Simulation summary

At the r2SCAN+rVV10 level, a 2D form of Ge3Te4 in R-3m (1-layer-thick film) (remark: doubtful) shows a cleavage energy of 0.41 J/m2.
According to rev-vdW-DF2, a 2D form of ordered Zr0.5Ti0.5S2 in P2/m (1-layer-thick film) has a cleavage energy of 0.35 J/m2.
At the HSE06+D3 level, a 2D form of kaolinite (H4Al2Si2O9) (1-layer-thick film) shows a cleavage energy of 0.52 J/m2.
At the rVV10 level, a 2D form of ScSbSe3 in P2_1/m (number of layers: 2) shows a cleavage energy of 0.35 J/m2.
At the r2SCAN+D3(BJ) level, a 2D form of TaHfSe2Te2 in Cm (1-layer-thick film) shows a cleavage energy of 0.41 J/m2.
At the rVV10 level, a 2D form of SbSeCl in P6_3mc (1-layer-thick film) shows a cleavage energy of 0.33 J/m2.
According to optB88-vdW, a 2D form of ReMoS4 in Pc (number of layers: 2) has a cleavage energy of 0.50 J/m2.
At the r2SCAN+rVV10 level, a 2D form of H2CoO2 in P-3m1 (1-layer-thick film) shows a cleavage energy of 0.69 J/m2.
At the HSE06+D3 level, a 2D form of Pt2SnO6 in C2/m (1-layer-thick film) shows a cleavage energy of 0.38 J/m2.
According to LDA, a 2D form of VSCl in C2/m (1-layer-thick film) (remark: doubtful) has a cleavage energy of 0.31 J/m2.
At the r2SCAN+D4 level, a 2D form of silicon monotelluride in Cmc2_1 (1-layer-thick film) shows a cleavage energy of 0.25 J/m2.
At the LDA level, a 2D form of platinum(IV) sulfide in P6_3mc (1-layer-thick film) shows a cleavage energy of 0.25 J/m2.
According to rVV10, a 2D form of GeAsSe in C2/m (1-layer-thick film) has a cleavage energy of 0.44 J/m2.
At the rev-vdW-DF2 level, a 2D form of HfNa2I6 in R-3 (1-layer-thick film) shows a cleavage energy of 0.18 J/m2.
At the rVV10 level, a 2D form of AgP2F12 in P-1 (1-layer-thick film) shows a cleavage energy of 0.21 J/m2.
According to r2SCAN+D3(BJ), a sheet of Sn2PtS6 in C2/m (2 layers) has a cleavage energy of 0.33 J/m2.
According to r2SCAN+D3(BJ), a 2D form of ZnSn3O4 in Amm2 (number of layers: 2) has a cleavage energy of 0.41 J/m2.
According to HSE06+D3, a 2D form of LiO2Cl in P4_2/ncm (number of layers: 2) has a cleavage energy of 0.25 J/m2.
According to rVV10, a 2D form of ordered MoSe1.5Te0.5 in C2/m (1-layer-thick film) has a cleavage energy of 0.46 J/m2.
According to LDA, a 2D form of ordered In0.5Ga0.5S0.75Se0.25 in Cm (number of layers: 2) has a cleavage energy of 0.19 J/m2.
At the rVV10 level, a sheet of SnAsTe3 in R3m (3 layers) shows a cleavage energy of 0.52 J/m2.
According to r2SCAN+D3(BJ), a 2D form of ordered PtS0.5Se1.5 in Pm (1-layer-thick film) has a cleavage energy of 0.43 J/m2.
According to MACE-MPA-0+D3(BJ) (machine-learned potential), a 2D form of ordered W0.4Mo0.6S1.2Se0.8 in Cm (1-layer-thick film) has a cleavage energy of 0.52 J/m2.
According to HSE06+D3, a 2D form of rhodium tribromide in C2/m (number of layers: 4) has a cleavage energy of 0.19 J/m2.
At the r2SCAN+D3(BJ) level, a sheet of Ga2TeS in P-3m1 (1 layer) shows a cleavage energy of 0.27 J/m2.
According to r2SCAN+D3(BJ)-ATM, a 2D form of Ac2SiBr2 in P-3m1 (1-layer-thick film) has a cleavage energy of 0.17 J/m2.
At the rVV10 level, a 2D form of TaZrTiSe6 in R3 (number of layers: 2) shows a cleavage energy of 0.47 J/m2.
At the r2SCAN+D3(BJ) level, a 2D form of NiTeS in P3m1 (number of layers: 2) shows a cleavage energy of 0.80 J/m2.
According to rev-vdW-DF2, a 2D form of SnSi4C3Ge2 in Imm2 (1-layer-thick film) has a cleavage energy of 0.29 J/m2.
At the LDA level, a sheet of α-SnO in P4/nmm (2 layers) shows a cleavage energy of 0.49 J/m2.
According to rVV10, a 2D form of Zr2HfSe2Te4 in Cm (number of layers: 2) has a cleavage energy of 0.42 J/m2.
According to r2SCAN+D3(BJ), a 2D form of InSbSe3 in Cmc2_1 (number of layers: 2) has a cleavage energy of 0.30 J/m2.